DFT results

Compound  Space group  System  Method  Remark  Result
cassiterite (stannic oxide)  -  molybdenum at an interstitial site (Mo_i)  r2SCAN  -  distance from the Mo atom to its nearest neighbour, O (charge +3) 2.03 Å; distance from the Mo atom to its nearest neighbour, O (charge +2) 2.03 Å
wurtzite BeO  P63mc  Mo on Be's site  HSE06  -  distance from the Mo atom to its nearest neighbour, O (charge +4) 1.76 Å; displacement of the Mo atom from the lattice site (charge +4) 0.22 Å; distance from the Mo atom to its nearest neighbour, O (charge +3) 1.76 Å; displacement of the Mo atom from the lattice site (charge +3) 0.28 Å; distance from the Mo atom to its nearest neighbour, O (charge +2) 1.86 Å; displacement of the Mo atom from the lattice site (charge +2) 0.25 Å
beta-gallium(III) oxide  -  molybdenum at an interstitial site (Mo_i)  DD-RSH-CAM  this charge state isn't settled  distance from the Mo atom to its nearest neighbour, O (charge +6) 1.72 Å; distance from the Mo atom to its nearest neighbour, O (charge +5) 1.91 Å; distance from the Mo atom to its nearest neighbour, O (charge +4) 1.97 Å; distance from the Mo atom to its nearest neighbour, O (charge +3) 1.99 Å; distance from the Mo atom to its nearest neighbour, O (charge +2) 1.99 Å
magnesium aluminum oxide spinel  -  molybdenum-on-aluminum substitution (Mo_Al)  DD-RSH-CAM  -  distance from the Mo atom to its nearest neighbour, O (charge +3) 1.88 Å; displacement of the Mo atom from the lattice site (charge +3) 0.00 Å; distance from the Mo atom to its nearest neighbour, O (charge +2) 1.88 Å; displacement of the Mo atom from the lattice site (charge +2) 0.00 Å; distance from the Mo atom to its nearest neighbour, O (charge +1) 2.00 Å; displacement of the Mo atom from the lattice site (charge +1) 0.00 Å
ferroelectric LN  R3c, no. 161  molybdenum-on-lithium substitution (Mo_Li)  DD-RSH-CAM  -  distance from the Mo atom to its nearest neighbour, O (charge +5) 1.78 Å; displacement of the Mo atom from the lattice site (charge +5) 0.09 Å; distance from the Mo atom to its nearest neighbour, O (charge +4) 1.78 Å; displacement of the Mo atom from the lattice site (charge +4) 0.13 Å; distance from the Mo atom to its nearest neighbour, O (charge +3) 1.93 Å; displacement of the Mo atom from the lattice site (charge +3) 0.15 Å
cubic Sc2O3  Ia-3  Mo on Sc's site, on the 8a site with 6 O neighbours at a mean 2.12 Å  DD-RSH-CAM  -  distance from the Mo atom to its nearest neighbour, O (charge 0) 2.13 Å; displacement of the Mo atom from the lattice site (charge 0) 0.00 Å; distance from the Mo atom to its nearest neighbour, O (charge -1) 2.16 Å; displacement of the Mo atom from the lattice site (charge -1) 0.14 Å
PZT 50/50  R3m, no. 160  molybdenum-on-lead substitution (Mo_Pb), at the 3a Wyckoff position with 9 O nearest neighbours, average distance 2.77 Å  DD-RSH-CAM  -  distance from the Mo atom to its nearest neighbour, O (charge +4) 1.64 Å; displacement of the Mo atom from the lattice site (charge +4) 1.09 Å; distance from the Mo atom to its nearest neighbour, O (charge +3) 1.64 Å; displacement of the Mo atom from the lattice site (charge +3) 0.98 Å; distance from the Mo atom to its nearest neighbour, O (charge +1) 1.94 Å; displacement of the Mo atom from the lattice site (charge +1) 0.73 Å
α-Al2O3  R-3c  interstitial Mo  HSE06  the guest may have taken a host atom's site  distance from the Mo atom to its nearest neighbour, O (charge +5) 1.81 Å; distance from the Mo atom to its nearest neighbour, O (charge +4) 1.88 Å; distance from the Mo atom to its nearest neighbour, O (charge +3) 2.00 Å
B-Ta2O5  C2/c  interstitial Mo  r2SCAN  -  distance from the Mo atom to its nearest neighbour, O (charge +6) 1.80 Å; distance from the Mo atom to its nearest neighbour, O (charge +5) 1.80 Å; distance from the Mo atom to its nearest neighbour, O (charge +4) 1.90 Å; distance from the Mo atom to its nearest neighbour, O (charge +3) 2.04 Å; distance from the Mo atom to its nearest neighbour, O (charge +2) 2.06 Å; distance from the Mo atom to its nearest neighbour, O (charge +1) 2.05 Å
tetragonal stannous oxide  -  molybdenum-on-tin substitution (Mo_Sn)  DD-RSH-CAM  -  distance from the Mo atom to its nearest neighbour, O (charge +1) 1.94 Å; displacement of the Mo atom from the lattice site (charge +1) 0.36 Å; distance from the Mo atom to its nearest neighbour, O (charge 0) 2.09 Å; displacement of the Mo atom from the lattice site (charge 0) 0.51 Å
tetragonal BaTiO3  P4mm  interstitial Mo  HSE06  the perfect host is probably unstable at 0 K  distance from the Mo atom to its nearest neighbour, O (charge 0) 2.07 Å
hafnia  Pca2_1, no. 29  molybdenum-on-hafnium substitution (Mo_Hf)  DD-RSH-CAM  -  distance from the Mo atom to its nearest neighbour, O (charge -4) 2.10 Å; displacement of the Mo atom from the lattice site (charge -4) 0.71 Å
B-Nb2O5  C2/c  interstitial Mo  r2SCAN  this charge state isn't settled  distance from the Mo atom to its nearest neighbour, O (charge +3) 1.99 Å; distance from the Mo atom to its nearest neighbour, O (charge +2) 1.94 Å
cubic cerium dioxide  -  molybdenum at an interstitial site (Mo_i)  DD-RSH-CAM  this charge state isn't settled  distance from the Mo atom to its nearest neighbour, O (charge +6) 1.78 Å; distance from the Mo atom to its nearest neighbour, O (charge +4) 2.11 Å; distance from the Mo atom to its nearest neighbour, O (charge +3) 2.18 Å; distance from the Mo atom to its nearest neighbour, O (charge +2) 2.21 Å
hexagonal La2O3  P-3m1  Mo on La's site  HSE06  -  distance from the Mo atom to its nearest neighbour, O (charge +4) 1.77 Å; displacement of the Mo atom from the lattice site (charge +4) 0.46 Å; distance from the Mo atom to its nearest neighbour, O (charge +3) 1.77 Å; displacement of the Mo atom from the lattice site (charge +3) 0.44 Å; distance from the Mo atom to its nearest neighbour, O (charge +2) 1.77 Å; displacement of the Mo atom from the lattice site (charge +2) 0.40 Å
alpha-quartz GeO2  P3121  interstitial Mo  HSE06  -  distance from the Mo atom to its nearest neighbour, O (charge -1) 1.87 Å; distance from the Mo atom to its nearest neighbour, O (charge -2) 1.96 Å